| Compound | Space group | Method | Theoretical density [g/cm3] | Mean distance to the closest neighbouring atom [angstrom] | Cell length a [angstrom] | Unit-cell parameter c [angstrom] | Mean distance between the cadmium site and the 6 closest atoms [angstrom] | experiment |
|---|---|---|---|---|---|---|---|---|
| cadmium tetraphosphide (CdP4) | P41212, #92 | DFT-r2SCAN | 3.805 | 2.279 | 5.216 | 15.16 | 2.783 | CdP4 (monoclinic, P21/c): density = 3.9 g/cm³ |